## NOF (space group P212121, no. 19)
the study of doping limits (r2SCAN+rVV10, against HSE06's band edges) results
n-type doping limit below the conduction-band bottom: 1.62 eV
p-type doping limit above the valence-band top: 1.30 eV